Computed values

ZrW2HfC4 (C2/m, #12); SevenNet-0 (machine-learned potential); incompressibility 311 GPa